DFT results

* Zn4MgS5 (I-4, tetragonal): r²SCAN reciprocal of the direction-averaged inverse hole effective mass 0.459 m₀
* AgCuSi2N2O2 (Pm, monoclinic): r²SCAN reciprocal of the direction-averaged inverse hole effective mass 0.701 m₀
* Cd2Mg2STe3 (Pmm2, orthorhombic): r2SCAN+D4+SOC reciprocal of the direction-averaged inverse hole effective mass 0.349 m₀
* GaAlIn2Se4 (C2, monoclinic): PBEsol (remark: doubtful: the gap is so narrow that the bands may be inverted) reciprocal of the direction-averaged inverse hole effective mass 0.594 m₀
* Cd4ZnS4Te (I-4, tetragonal): r²SCAN reciprocal of the direction-averaged inverse hole effective mass 0.350 m₀
* BeZnSn2As4 (I-4): BEEF-vdW (remark: doubtful: the gap is so narrow that the bands may be inverted) reciprocal of the direction-averaged inverse hole effective mass 0.050 m₀
* Cd2YSbO6 (R3, rhombohedral): MGGAC reciprocal of the direction-averaged inverse hole effective mass 2.935 m₀
* Al2GaIn2P5 (R3m, rhombohedral): r²SCAN reciprocal of the direction-averaged inverse hole effective mass 0.284 m₀
* Sr2SeF2 (I4/mmm): GLLB-SC reciprocal of the direction-averaged inverse hole effective mass 0.964 m₀
* NaLaAuAs (F-43m): PBEsol (remark: doubtful: the gap is so narrow that the bands may be inverted) reciprocal of the direction-averaged inverse hole effective mass 0.622 m₀
* TiHfSi2S8 (I-4m2, tetragonal): LDA reciprocal of the direction-averaged inverse hole effective mass 0.973 m₀
* GaScCO (R-3m, rhombohedral): LMBJ reciprocal of the direction-averaged inverse hole effective mass 0.354 m₀
* MgCaSe2 (Cmcm, orthorhombic): r²SCAN reciprocal of the direction-averaged inverse hole effective mass 0.438 m₀, maximum phonon frequency at Γ (simulation cell) 314.3 cm-1
* KTlLi3I5 (Cm): PBEsol reciprocal of the direction-averaged inverse hole effective mass 1.299 m₀, Hill shear modulus 7.01 GPa, isotropic Young's modulus in the Voigt–Reuss–Hill (VRH) scheme 18.23 GPa, maximum phonon frequency at Γ (simulation cell) 319.8 cm-1, excess enthalpy over a mechanical mixture of C2/m K2Li3I5 and C2/m Tl2Li3I5 0.632 meV atom⁻¹, Poisson's ratio (Voigt–Reuss–Hill average) 0.300
* TiZrAl4O10 (Amm2, orthorhombic): BEEF-vdW reciprocal of the direction-averaged inverse hole effective mass 1.115 m₀
* zinc indium selenide (P-42m, tetragonal): r²SCAN reciprocal of the direction-averaged inverse hole effective mass 0.342 m₀
* HfCdN2 (I-42d, tetragonal): r²SCAN (remark: doubtful) reciprocal of the direction-averaged inverse hole effective mass 1.018 m₀
* Zn4Si3GeN8 (P1): r²SCAN (remark: doubtful) reciprocal of the direction-averaged inverse hole effective mass 1.706 m₀
* Y4CaSe7 (Cm, monoclinic): PBEsol reciprocal of the direction-averaged inverse hole effective mass 0.518 m₀, Hill shear modulus 30.54 GPa, isotropic Young's modulus in the Voigt–Reuss–Hill (VRH) scheme 79.03 GPa, Poisson's ratio (Voigt–Reuss–Hill average) 0.294, longitudinal acoustic velocity (polycrystalline average) 4.494 km/s
* Au2AlGaS4 (I-4): EV93 reciprocal of the direction-averaged inverse hole effective mass 0.596 m₀
* Lu2S2Te (P-3m1, trigonal): TASK reciprocal of the direction-averaged inverse hole effective mass 0.404 m₀
* In2AlGa2N5 (R3m, rhombohedral): TM reciprocal of the direction-averaged inverse hole effective mass 0.255 m₀
* Nb2ScYO8 (P2, monoclinic): r²SCAN reciprocal of the direction-averaged inverse hole effective mass 1.871 m₀, maximum phonon frequency at Γ (simulation cell) 814.0 cm-1
* MgCa2S3 (P-3m1, trigonal): GLLB-SC reciprocal of the direction-averaged inverse hole effective mass 0.644 m₀
* Hf2Pt2GeSn (R3m): PBEsol reciprocal of the direction-averaged inverse hole effective mass 0.393 m₀, Hill shear modulus 67.48 GPa, isotropic Young's modulus in the Voigt–Reuss–Hill (VRH) scheme 177.2 GPa, C11 255.6 GPa, C12 113.3 GPa
* TlKSeS (Ima2, orthorhombic): LDA reciprocal of the direction-averaged inverse hole effective mass 0.928 m₀
* Cu2YLaO4 (P-3m1, trigonal), m/n superlattice, m = 1, n = 1: rev-vdW-DF2 (remark: doubtful) reciprocal of the direction-averaged inverse hole effective mass 2.535 m₀
* In2P2S2Te3Se3 (P1): SCAN+rVV10 reciprocal of the direction-averaged inverse hole effective mass 0.675 m₀
* CoBaAsO6 (P312, trigonal): r²SCAN reciprocal of the direction-averaged inverse hole effective mass 1.658 m₀, highest spin moment of any atom 1.340 μ_B
* TlLi2PO4 (I-42m, tetragonal): HLE16 (remark: doubtful) reciprocal of the direction-averaged inverse hole effective mass 1.082 m₀
* YLaLi2Se4 (P2/m, monoclinic): r²SCAN reciprocal of the direction-averaged inverse hole effective mass 0.795 m₀
* Zn3CdS2Se2 (P3m1, trigonal): PBEsol reciprocal of the direction-averaged inverse hole effective mass 0.288 m₀, Hill shear modulus 25.81 GPa, isotropic Young's modulus in the Voigt–Reuss–Hill (VRH) scheme 68.53 GPa, C11 101.5 GPa, C12 50.77 GPa